crystal & symmetry & functional & remark & result \\
\hline
YPt2Zn & P4/mmm, tetragonal & HSE06 & - & elastic stiffness constant C13 116.4 GPa; elastic stiffness constant C33 204.8 GPa; elastic stiffness constant C44 29.51 GPa; ν_H 0.379; isotropic aggregate V_P 3.773 km s⁻¹; aggregate shear-wave velocity V_S 1.666 km s⁻¹ \\
V2PtC & R3m, rhombohedral & PBEsol & - & elastic stiffness constant C13 173.2 GPa; elastic stiffness constant C33 489.4 GPa; elastic stiffness constant C44 118.3 GPa; ν_H 0.291; isotropic aggregate V_P 6.241 km s⁻¹; aggregate shear-wave velocity V_S 3.385 km s⁻¹ \\
Ba2AgAs & R-3m & PBEsol & - & elastic stiffness constant C13 17.70 GPa; elastic stiffness constant C33 25.22 GPa; elastic stiffness constant C44 16.50 GPa; ν_H 0.280; isotropic aggregate V_P 2.769 km s⁻¹; aggregate shear-wave velocity V_S 1.531 km s⁻¹ \\
MgCdGe2P4 & I-4, tetragonal & PBEsol & - & elastic stiffness constant C13 57.45 GPa; elastic stiffness constant C33 89.79 GPa; elastic stiffness constant C44 45.94 GPa; ν_H 0.296; isotropic aggregate V_P 5.498 km s⁻¹; aggregate shear-wave velocity V_S 2.958 km s⁻¹ \\
GeHfO3 & R3m, rhombohedral & PBEsol & - & elastic stiffness constant C13 82.98 GPa; elastic stiffness constant C33 124.9 GPa; elastic stiffness constant C44 40.87 GPa; ν_H 0.335; isotropic aggregate V_P 5.119 km s⁻¹; aggregate shear-wave velocity V_S 2.548 km s⁻¹ \\
LiAgAl2S4 & I-4 & HSEsol & - & elastic stiffness constant C13 52.42 GPa; elastic stiffness constant C33 77.19 GPa; elastic stiffness constant C44 33.55 GPa; ν_H 0.327; isotropic aggregate V_P 5.474 km s⁻¹; aggregate shear-wave velocity V_S 2.778 km s⁻¹ \\
La2ZnPdO6 & R-3, rhombohedral & PBEsol & - & elastic stiffness constant C13 117.9 GPa; elastic stiffness constant C33 236.2 GPa; elastic stiffness constant C44 45.11 GPa; ν_H 0.362; isotropic aggregate V_P 5.599 km s⁻¹; aggregate shear-wave velocity V_S 2.603 km s⁻¹ \\
Sc2InYN4 & R-3m & PBEsol & - & elastic stiffness constant C13 98.56 GPa; elastic stiffness constant C33 368.7 GPa; elastic stiffness constant C44 105.3 GPa; ν_H 0.241; isotropic aggregate V_P 7.718 km s⁻¹; aggregate shear-wave velocity V_S 4.510 km s⁻¹ \\
Nb2MoAu & P4/mmm, tetragonal & PBEsol & - & elastic stiffness constant C13 179.8 GPa; elastic stiffness constant C33 240.2 GPa; elastic stiffness constant C44 66.46 GPa; isotropically averaged Drude plasma energy 5.138 eV; ħω_p,ab 5.022 eV; c-axis Drude plasma frequency 5.362 eV \\
MgAgSn2 & P4/mmm, tetragonal & PBEsol & - & elastic stiffness constant C13 49.20 GPa; elastic stiffness constant C33 92.05 GPa; elastic stiffness constant C44 11.53 GPa; isotropically averaged Drude plasma energy 8.342 eV; ħω_p,ab 8.618 eV; c-axis Drude plasma frequency 7.759 eV \\
FrScO2 & P63/mmc, hexagonal & HSE06 & - & elastic stiffness constant C13 30.09 GPa; elastic stiffness constant C33 190.2 GPa; elastic stiffness constant C44 25.41 GPa; ν_H 0.284; isotropic aggregate V_P 4.742 km s⁻¹; aggregate shear-wave velocity V_S 2.605 km s⁻¹ \\
W2IrCo & P4/mmm & PBEsol & - & elastic stiffness constant C13 229.7 GPa; elastic stiffness constant C33 531.1 GPa; elastic stiffness constant C44 211.2 GPa; isotropically averaged Drude plasma energy 6.260 eV; ħω_p,ab 6.762 eV; c-axis Drude plasma frequency 5.110 eV \\
Ba3S2Se & P-3m1 & PBEsol & - & elastic stiffness constant C13 32.93 GPa; elastic stiffness constant C33 67.31 GPa; elastic stiffness constant C44 33.94 GPa; ν_H 0.264; isotropic aggregate V_P 4.082 km s⁻¹; aggregate shear-wave velocity V_S 2.311 km s⁻¹ \\
AgSn2Sb & R3m, rhombohedral & PBEsol & - & elastic stiffness constant C13 56.42 GPa; elastic stiffness constant C33 76.26 GPa; elastic stiffness constant C44 20.00 GPa; isotropically averaged Drude plasma energy 7.011 eV; ħω_p,ab 5.802 eV; c-axis Drude plasma frequency 8.953 eV \\
Li6S2Se & I4/mmm, tetragonal & PBEsol & - & elastic stiffness constant C13 19.54 GPa; elastic stiffness constant C33 79.81 GPa; elastic stiffness constant C44 31.91 GPa; ν_H 0.188; isotropic aggregate V_P 6.141 km s⁻¹; aggregate shear-wave velocity V_S 3.806 km s⁻¹ \\
BaMnSb & P4/nmm, tetragonal & r2SCAN & not the ground state & elastic stiffness constant C13 28.71 GPa; elastic stiffness constant C33 50.16 GPa; elastic stiffness constant C44 15.90 GPa; maximum site-projected spin moment 4.216 μB; ν_H 0.283; isotropic aggregate V_P 3.380 km s⁻¹ \\
CsIrTe2 & P63/mmc, hexagonal & PBEsol & - & elastic stiffness constant C13 28.40 GPa; elastic stiffness constant C33 56.75 GPa; elastic stiffness constant C44 23.61 GPa; ν_H 0.271; isotropic aggregate V_P 3.242 km s⁻¹; aggregate shear-wave velocity V_S 1.818 km s⁻¹ \\
Al4PAs2Sb & P-42m, tetragonal & PBEsol & - & elastic stiffness constant C13 52.64 GPa; elastic stiffness constant C33 104.0 GPa; elastic stiffness constant C44 48.26 GPa; ν_H 0.273; empirically predicted hardness H_V 5.637 GPa; isotropic aggregate V_P 5.770 km s⁻¹ \\
RuPtNi2Ge2 & P4mm, tetragonal & PBEsol & - & elastic stiffness constant C13 183.6 GPa; elastic stiffness constant C33 340.4 GPa; elastic stiffness constant C44 46.94 GPa; maximum site-projected spin moment 0.161 μB; isotropically averaged Drude plasma energy 2.595 eV; ħω_p,ab 2.435 eV \\
Pb2CdSe2Te & P3m1, trigonal & BEEF-vdW & - & elastic stiffness constant C13 33.44 GPa; elastic stiffness constant C33 64.16 GPa; elastic stiffness constant C44 17.91 GPa; ν_H 0.336; isotropic aggregate V_P 2.960 km s⁻¹; aggregate shear-wave velocity V_S 1.470 km s⁻¹ \\
RbNaMg2P2 & P4mm, tetragonal & PBEsol & - & elastic stiffness constant C13 15.80 GPa; elastic stiffness constant C33 24.03 GPa; elastic stiffness constant C44 9.99 GPa; ν_H 0.239; isotropic aggregate V_P 4.334 km s⁻¹; aggregate shear-wave velocity V_S 2.538 km s⁻¹ \\
CaGeTe2 & R-3m, rhombohedral & LDA & - & elastic stiffness constant C13 36.61 GPa; elastic stiffness constant C33 84.56 GPa; elastic stiffness constant C44 47.34 GPa; ν_H 0.230; isotropic aggregate V_P 4.170 km s⁻¹; aggregate shear-wave velocity V_S 2.469 km s⁻¹ \\
PtIr2 & P-3m1, trigonal & PBEsol & - & elastic stiffness constant C13 213.6 GPa; elastic stiffness constant C33 608.1 GPa; elastic stiffness constant C44 157.0 GPa; ν_H 0.290; isotropic aggregate V_P 5.100 km s⁻¹; aggregate shear-wave velocity V_S 2.772 km s⁻¹ \\
In3Ga2AlP6 & P-4m2, tetragonal & PBEsol & - & elastic stiffness constant C13 57.71 GPa; elastic stiffness constant C33 111.0 GPa; elastic stiffness constant C44 51.22 GPa; ν_H 0.277; empirically predicted hardness H_V 5.969 GPa; isotropic aggregate V_P 5.489 km s⁻¹ \\